With ωB97X-D3(BJ), we obtain for gaseous SrF⁺ (singlet, cation of: strontium monofluoride) a Sr-F distance of 2.017 Å.